amorphous InGaZnO4 with a low mass density of 4.75 g cm⁻³, O atom (bonded to 2 In and 1 Ga; 3.71 Å from the defect) at interstitial H (charge -1; as a hydroxyl; nearest metals Ga at 2.4 Å, Zn at 2.7 Å, In at 2.7 Å, In at 2.9 Å and Ga at 2.9 Å) / DFT-r2SCAN (remark: not checked against measurements; a learned potential made the glass; it may ionize in a larger cell; metals trap two of the electrons, and in HSE06 such forms are almost never as stable as charge +1; without the cell's charged background, about 0.2 eV higher per unit of positive charge; with the core hole its sign may differ) / initial-state ΔBE(O 1s) vs. the O mean in the defect-free film -0.48 eV / O 1s binding energy shift without final-state effects, relative to the same atom in the absence of the defect -0.01 eV